Simulation summary

compound & symmetry & system & theory & remark & initial-state O 1s binding-energy shift from the perfect crystal (one atom 3.0 Å from the defect's centre) [eV] & initial-state O 1s binding-energy shift from the perfect crystal (one atom 3.1 Å from the defect's centre) [eV] & initial-state O 1s binding-energy shift from the perfect crystal (one atom 3.2 Å from the defect's centre, the lower in value of 2 sorts there) [eV] & initial-state O 1s binding-energy shift from the perfect crystal (one atom 3.2 Å from the defect's centre, the higher in value of 2 sorts there) [eV] & initial-state O 1s binding-energy shift from the perfect crystal (one atom 3.6 Å from the defect's centre) [eV] & initial-state O 1s binding-energy shift from the perfect crystal (one atom 3.8 Å from the defect's centre) [eV] \\
\hline
HZO & Pc, #7 & Mg–Ti complex ($\mathrm{Mg_{Hf}}$–$\mathrm{Ti_{Hf}}$), polar orthorhombic phase, alternating Hf/Zr (001) layers, charge state 0 & r2SCAN meta-GGA & such values missed their lab check & -0.44 & -0.39 & -0.11 & 2.50 & 0.52 & -0.33 \\